compound & space group & system & theory & remark & result \\
\hline
bare a-InGaZnO$_4$ surface & - & F atom (bonded to C; F-C 1.35 Å; one of 5 alike) of intact adsorbed hexafluorobutadiene, coverage 0.86 per nm² & r2SCAN+rVV10 & one small patch, and a learned potential made the glass; a bond of the surface opens & height above the adsorbate-free surface's top heavy atom 1.0 Å \\
wurtzite-type AlN with lanthanum substituted on 25% of the cation sites & - & stress-free, one quasi-random Al36La12N48 cell & r2SCAN+rVV10 & this method missed its lab check & optical permittivity perpendicular to c 5.59; optical permittivity along c 5.63 \\
SiOCH, modeled as methylated amorphous SiO$_2$ with 2.8 Si-CH$_3$ and 1.4 OH per nm² & - & RuO4 adsorbed on a full inhibitor layer of octylphosphonic acid (bound by OctPO3H2 + OH* → PC8H18O3* + H2O; 0.7 per nm²), 1.45 nm² cell & rev-vdW-DF2//r2SCAN+rVV10 & not checked against measurements; one patch of a glass that a learned potential made; the slab may have a lower form & molecular adsorption energy (negative if bound) -0.29 eV \\
isolated Ru adatom at the A-type step (square microfacet) of Ru(0001), with every third edge site occupied by In & - & - & RPBE & the adatom is metastable, as it's lower once it enters or rearranges the surface; the added element's arrangement is assumed & energy at the step's foot relative to the terrace -0.970 eV \\
O-covered Mo(110) (0.50 ML, threefold sites, 2×1) & - & C atom (in CH3O; bonded to 3 H and O) of reacted SiMe3(OMe) (split into C3H9Si (on O) and CH3O (on Mo)), coverage 0.89 per nm² & RPBE ΔSCF on r2SCAN+rVV10 geometries & its lab check passed, but had no case like this; other products may be lower & core-level C 1s binding energy (from the Fermi level, calibrated to one measured line) 286.14 eV \\
As2Se3 & C2/m & interstitial B & DD-RSH-CAM & a charge may not be stable; a lower state may be missing; this method missed its lab check & transition level above valence band (+3/+1) 0.25 eV; transition level below conduction band (+3/+1) 0.69 eV; transition level above valence band (+1/-3) 0.79 eV; transition level below conduction band (+1/-3) 0.14 eV \\
β-Si$_3$N$_4$ & - & Sb$_{\mathrm{N}}$ defect, in its lowest form at each charge & HSE06 & not checked against measurements & lowest principal value of the elastic dipole (positive if it expands the crystal) (charge -2, Fermi level at the valence band top) 7.4 eV; middle principal value of the elastic dipole (positive if it expands the crystal) (charge -2, Fermi level at the valence band top) 26.1 eV; highest principal value of the elastic dipole (positive if it expands the crystal) (charge -2, Fermi level at the valence band top) 36.6 eV \\
amorphous phase of In-Ga-Zn-O with 1:3:6 cation stoichiometry & - & Zn atom (bonded to 4 O; 3.67 Å from the defect) at interstitial H (charge +1; as a hydroxyl; nearest metals Zn at 2.5 Å, Zn at 2.5 Å, Zn at 2.5 Å, In at 2.6 Å and Zn at 3.1 Å) & r2SCAN & such values missed their lab check; a learned potential made the glass & quadrupole coupling C_Q of ⁶⁷Zn 25.1 MHz; field-gradient asymmetry η 0.39 \\